DFT results

Hf5Ge4 in Pnma
functional: OFR2
magnetic moment: 0.00 Bohr magnetons per atom

ZnGaPS in Pmm2
functional: r2SCAN+rVV10
magnetic moment: 0.00 Bohr magnetons per atom

Hf3TcIn2 in P4/mmm
functional: r2SCAN meta-GGA
magnetic moment: 0.00 Bohr magnetons per atom

Ca2VO4 in P21/c
functional: r2SCAN+U
remark: the magnetic order is undecided
magnetic moment: 0.14 Bohr magnetons per atom

BiCd4O(BO3)3 in Cm
functional: r2SCAN+rVV10
magnetic moment: 0.00 Bohr magnetons per atom

CaC2-type LaC2
functional: r2SCAN+rVV10
magnetic moment: 0.00 Bohr magnetons per atom

TiCrAs in P-62m
functional: r2SCAN meta-GGA
magnetic moment: 0.70 Bohr magnetons per atom

TiTeS in P-3m1
functional: r2SCAN+rVV10
magnetic moment: 0.00 Bohr magnetons per atom

Eu3Pt13B2 in P6/mmm
functional: r2SCAN+rVV10
remark: the magnetic order is undecided
magnetic moment: 1.09 Bohr magnetons per atom

ErCoGa in Pnma
functional: r2SCAN meta-GGA
remark: 4f moments left out
magnetic moment: 0.00 Bohr magnetons per atom

Ag8Zn16Al7BO32 in I-42m
functional: r2SCANh
magnetic moment: 0.00 Bohr magnetons per atom

AuAl35N36 in P3m1
functional: r2SCAN meta-GGA
remark: the magnetic order is undecided
magnetic moment: 0.03 Bohr magnetons per atom

As2Te2Se in R-3m
functional: rev-vdW-DF2
magnetic moment: 0.00 Bohr magnetons per atom

BGO (Bi4Ge3O12)
functional: r2SCAN+rVV10
magnetic moment: 0.00 Bohr magnetons per atom

NbW7Se16 in P-6m2
functional: r2SCAN+rVV10
magnetic moment: 0.00 Bohr magnetons per atom

Sc3GaN2 in P63/mmc
functional: r2SCAN+rVV10
magnetic moment: 0.00 Bohr magnetons per atom

La16MoPd15Sb32 in I-42m
functional: r2SCAN+rVV10
magnetic moment: 0.00 Bohr magnetons per atom

yavapaiite-type BaSn(PO4)2
functional: r2SCAN meta-GGA
magnetic moment: 0.00 Bohr magnetons per atom

ThAu2Al2 in I4/mmm
functional: r2SCAN meta-GGA
magnetic moment: 0.00 Bohr magnetons per atom

quadruple perovskite SmCu3Mn4O12
functional: r2SCAN meta-GGA
remark: 4f moments left out
magnetic moment: 0.50 Bohr magnetons per atom

Li2CdSnS4 in Pmn21
functional: r2SCAN meta-GGA
magnetic moment: 0.00 Bohr magnetons per atom

Hf4BN2 in Cmcm
functional: r2SCAN meta-GGA
magnetic moment: 0.00 Bohr magnetons per atom

beta-LiRhO2
functional: r2SCAN+rVV10
magnetic moment: 0.00 Bohr magnetons per atom

NbReSi in Ima2
functional: r2SCAN meta-GGA
magnetic moment: 0.00 Bohr magnetons per atom